Q: What does PBEsol give for the hydrogen interstitial in sphalerite ZnTe (defect charge of -1)?
A: The separation between hydrogen and its 6th closest neighboring tellurium atom is 3.17 Å.